DFT results

Li3Ru2O6 (space group C2/m) / r²SCAN / electron density-of-states effective mass: 9.4 mₑ / CB effective density of states at room temperature: 7.3e+20 cm⁻³ / energy distance to the next-lowest conduction band with the same spin orientation: 0.05 eV / mh: 5.4 mₑ / hole DOS mass mdh: 13 mₑ / effective valence band density of states (300 K): 1.2e+21 cm⁻³
rubidium hydrogen selenate (space group P212121) / r²SCAN / electron density-of-states effective mass: 0.64 mₑ / CB effective density of states at room temperature: 1.3e+19 cm⁻³ / energy separation to the next conduction band: 0.52 eV / hole DOS mass mdh: 33 mₑ / effective valence band density of states (300 K): 4.7e+21 cm⁻³ / VB1–VB2 splitting: 0.00 eV
HgIn2NpCl6 (space group R3) / r2SCAN+rVV10 / electron density-of-states effective mass: 16 mₑ / CB effective density of states at room temperature: 1.6e+21 cm⁻³ / energy distance to the next-lowest conduction band with the same spin orientation: 0.01 eV / opposite-spin CB edge relative to the overall CB minimum: 0.49 eV / mh: 2.8 mₑ / hole DOS mass mdh: 2.7 mₑ
BaRe2O8·H2O (space group P-1) / r²SCAN / electron density-of-states effective mass: 12 mₑ / CB effective density of states at room temperature: 9.8e+20 cm⁻³ / energy separation to the next conduction band: 0.00 eV / mh: 7.4 mₑ / hole DOS mass mdh: 6.6 mₑ / effective valence band density of states (300 K): 4.3e+20 cm⁻³
tavorite-type LiMn(PO4)F / r2SCAN+U / electron density-of-states effective mass: 5.6 mₑ / CB effective density of states at room temperature: 3.3e+20 cm⁻³ / energy distance to the next-lowest conduction band with the same spin orientation: 0.14 eV / mh: 8.7 mₑ / hole DOS mass mdh: 11 mₑ / effective valence band density of states (300 K): 9.4e+20 cm⁻³
gamma-In2Se3 (space group P61) / r2SCAN+rVV10 / electron density-of-states effective mass: 0.15 mₑ / CB effective density of states at room temperature: 1.5e+18 cm⁻³ / energy separation to the next conduction band: 0.51 eV / mh: 2.1 mₑ / hole DOS mass mdh: 2.1 mₑ / effective valence band density of states (300 K): 7.7e+19 cm⁻³
MgNpS3 (space group P21/m) / r²SCAN / electron density-of-states effective mass: 11 mₑ / CB effective density of states at room temperature: 8.7e+20 cm⁻³ / energy distance to the next-lowest conduction band with the same spin orientation: 0.04 eV / mh: 0.40 mₑ / hole DOS mass mdh: 0.46 mₑ / effective valence band density of states (300 K): 7.8e+18 cm⁻³
C18H14CuN8 (space group P-1) / r2SCAN+rVV10 / electron density-of-states effective mass: 11 mₑ / CB effective density of states at room temperature: 9.4e+20 cm⁻³ / energy distance to the next-lowest conduction band with the same spin orientation: 0.96 eV / opposite-spin CB edge relative to the overall CB minimum: 1.00 eV / mh: 18 mₑ / hole DOS mass mdh: 9.3 mₑ
Rb2ReO2F4 (space group C2/m) / r²SCAN / electron density-of-states effective mass: 36 mₑ / CB effective density of states at room temperature: 5.4e+21 cm⁻³ / energy distance to the next-lowest conduction band with the same spin orientation: 0.54 eV / hole DOS mass mdh: 32 mₑ / effective valence band density of states (300 K): 4.6e+21 cm⁻³ / separation of the two highest valence bands in the VBM spin channel: 1.59 eV
RbUOCl4 (space group C2/m) / r2SCAN+rVV10 / electron density-of-states effective mass: 13 mₑ / CB effective density of states at room temperature: 1.2e+21 cm⁻³ / energy distance to the next-lowest conduction band with the same spin orientation: 0.07 eV / hole DOS mass mdh: 32 mₑ / effective valence band density of states (300 K): 4.6e+21 cm⁻³ / separation of the two highest valence bands in the VBM spin channel: 1.24 eV
C15H13Br2MnN3 (space group P-1) / r2SCAN+rVV10 / electron density-of-states effective mass: 8.6 mₑ / CB effective density of states at room temperature: 6.3e+20 cm⁻³ / energy distance to the next-lowest conduction band with the same spin orientation: 0.07 eV / hole DOS mass mdh: 14 mₑ / effective valence band density of states (300 K): 1.4e+21 cm⁻³ / separation of the two highest valence bands in the VBM spin channel: 0.13 eV
Sr2FePaO6 (space group Fm-3m) / r2SCAN+U / electron density-of-states effective mass: 11 mₑ / CB effective density of states at room temperature: 9.8e+20 cm⁻³ / energy distance to the next-lowest conduction band with the same spin orientation: 0.00 eV / mh: 2.0 mₑ / hole DOS mass mdh: 7.2 mₑ / effective valence band density of states (300 K): 4.9e+20 cm⁻³
SrSnSe2 (space group P21/c) / r2SCAN+rVV10 / electron density-of-states effective mass: 0.86 mₑ / CB effective density of states at room temperature: 2e+19 cm⁻³ / energy separation to the next conduction band: 0.09 eV / mh: 0.28 mₑ / hole DOS mass mdh: 0.41 mₑ / effective valence band density of states (300 K): 6.6e+18 cm⁻³
C20H20CuF6N4P (space group I-4) / r2SCAN+rVV10 / electron density-of-states effective mass: 3.9 mₑ / CB effective density of states at room temperature: 1.9e+20 cm⁻³ / energy separation to the next conduction band: 0.03 eV / hole DOS mass mdh: 21 mₑ / effective valence band density of states (300 K): 2.4e+21 cm⁻³ / VB1–VB2 splitting: 0.07 eV
SrAgP (space group P63/mmc) / r²SCAN / electron density-of-states effective mass: 0.91 mₑ / CB effective density of states at room temperature: 2.2e+19 cm⁻³ / energy separation to the next conduction band: 0.01 eV / mh: 0.20 mₑ / hole DOS mass mdh: 0.40 mₑ / effective valence band density of states (300 K): 6.4e+18 cm⁻³
iron thiogallate (space group I-4) / r²SCAN / electron density-of-states effective mass: 5.7 mₑ / CB effective density of states at room temperature: 3.4e+20 cm⁻³ / energy distance to the next-lowest conduction band with the same spin orientation: 0.31 eV / mh: 3.4 mₑ / hole DOS mass mdh: 6.3 mₑ / effective valence band density of states (300 K): 4e+20 cm⁻³
NaLi2RhH6 (space group P-3m1) / r²SCAN / electron density-of-states effective mass: 1.2 mₑ / CB effective density of states at room temperature: 3.5e+19 cm⁻³ / energy separation to the next conduction band: 1.83 eV / mh: 3.6 mₑ / hole DOS mass mdh: 6.8 mₑ / effective valence band density of states (300 K): 4.4e+20 cm⁻³
TlNbF6 (space group R-3) / r²SCAN / electron density-of-states effective mass: 17 mₑ / CB effective density of states at room temperature: 1.7e+21 cm⁻³ / energy separation to the next conduction band: 0.00 eV / mh: 2.1 mₑ / hole DOS mass mdh: 4.3 mₑ / effective valence band density of states (300 K): 2.2e+20 cm⁻³
C8H8N2O (space group P-1) / r2SCAN+rVV10 / electron density-of-states effective mass: 2.7 mₑ / CB effective density of states at room temperature: 1.1e+20 cm⁻³ / energy separation to the next conduction band: 0.02 eV / mh: 3.7 mₑ / hole DOS mass mdh: 4.0 mₑ / effective valence band density of states (300 K): 2e+20 cm⁻³
Tl3At2Br (space group Immm) / r2SCAN+rVV10 / electron density-of-states effective mass: 0.70 mₑ / CB effective density of states at room temperature: 1.5e+19 cm⁻³ / energy separation to the next conduction band: 0.95 eV / mh: 0.40 mₑ / hole DOS mass mdh: 0.78 mₑ / effective valence band density of states (300 K): 1.7e+19 cm⁻³
perovskite manganese metastannate (space group Pnma) / r2SCAN+U / electron density-of-states effective mass: 0.29 mₑ / CB effective density of states at room temperature: 3.9e+18 cm⁻³ / energy distance to the next-lowest conduction band with the same spin orientation: 2.66 eV / mh: 3.7 mₑ / hole DOS mass mdh: 5.0 mₑ / effective valence band density of states (300 K): 2.8e+20 cm⁻³
Cu3SnP7 (space group P21/m) / r²SCAN / electron density-of-states effective mass: 0.45 mₑ / CB effective density of states at room temperature: 7.6e+18 cm⁻³ / energy separation to the next conduction band: 0.30 eV / mh: 0.57 mₑ / hole DOS mass mdh: 1.0 mₑ / effective valence band density of states (300 K): 2.5e+19 cm⁻³
ordered AgIn0.5Ga0.5Te2 (space group I-42m) / r2SCAN+rVV10 / electron density-of-states effective mass: 0.050 mₑ / CB effective density of states at room temperature: 2.8e+17 cm⁻³ / energy separation to the next conduction band: 1.61 eV / mh: 0.44 mₑ / hole DOS mass mdh: 1.0 mₑ / effective valence band density of states (300 K): 2.6e+19 cm⁻³
Ba3Al2Sb4 (space group Pnma) / r2SCAN+rVV10 / electron density-of-states effective mass: 1.6 mₑ / CB effective density of states at room temperature: 5.1e+19 cm⁻³ / energy separation to the next conduction band: 0.00 eV / mh: 0.67 mₑ / hole DOS mass mdh: 0.73 mₑ / effective valence band density of states (300 K): 1.6e+19 cm⁻³
BaZn2(SeO3)2Cl2 (space group R-3m) / r²SCAN / electron density-of-states effective mass: 5.8 mₑ / CB effective density of states at room temperature: 3.5e+20 cm⁻³ / energy separation to the next conduction band: 0.33 eV / mh: 1.7 mₑ / hole DOS mass mdh: 4.4 mₑ / effective valence band density of states (300 K): 2.3e+20 cm⁻³
K2PrI5 (space group Pnma) / r2SCAN+rVV10 / electron density-of-states effective mass: 3.2 mₑ / CB effective density of states at room temperature: 1.4e+20 cm⁻³ / energy separation to the next conduction band: 0.00 eV / mh: 3.8 mₑ / hole DOS mass mdh: 3.2 mₑ / effective valence band density of states (300 K): 1.4e+20 cm⁻³
Na2FeCl4 (space group Pbam) / r2SCAN+U / electron density-of-states effective mass: 26 mₑ / CB effective density of states at room temperature: 3.3e+21 cm⁻³ / energy distance to the next-lowest conduction band with the same spin orientation: 0.00 eV / mh: 18 mₑ / hole DOS mass mdh: 16 mₑ / effective valence band density of states (300 K): 1.6e+21 cm⁻³
K5TcO4F2 (space group Amm2) / r²SCAN / electron density-of-states effective mass: 1.1 mₑ / CB effective density of states at room temperature: 3.1e+19 cm⁻³ / energy distance to the next-lowest conduction band with the same spin orientation: 0.24 eV / mh: 25 mₑ / hole DOS mass mdh: 12 mₑ / effective valence band density of states (300 K): 1e+21 cm⁻³
C14H12BrNO (space group P21) / r2SCAN+rVV10 / electron density-of-states effective mass: 4.7 mₑ / CB effective density of states at room temperature: 2.6e+20 cm⁻³ / energy separation to the next conduction band: 0.00 eV / mh: 5.1 mₑ / hole DOS mass mdh: 4.4 mₑ / effective valence band density of states (300 K): 2.3e+20 cm⁻³
C10H6N6O3 (space group P-1) / r2SCAN+rVV10 / electron density-of-states effective mass: 7.1 mₑ / CB effective density of states at room temperature: 4.8e+20 cm⁻³ / energy separation to the next conduction band: 0.02 eV / mh: 11 mₑ / hole DOS mass mdh: 6.3 mₑ / effective valence band density of states (300 K): 3.9e+20 cm⁻³
rhombohedral samarium oxyfluoride / r²SCAN / electron density-of-states effective mass: 4.8 mₑ / CB effective density of states at room temperature: 2.7e+20 cm⁻³ / energy separation to the next conduction band: 1.50 eV / mh: 2.6 mₑ / hole DOS mass mdh: 8.1 mₑ / effective valence band density of states (300 K): 5.8e+20 cm⁻³
C18H17BrO4 (space group P-1) / r2SCAN+rVV10 / electron density-of-states effective mass: 4.4 mₑ / CB effective density of states at room temperature: 2.3e+20 cm⁻³ / energy separation to the next conduction band: 0.02 eV / mh: 13 mₑ / hole DOS mass mdh: 9.8 mₑ / effective valence band density of states (300 K): 7.7e+20 cm⁻³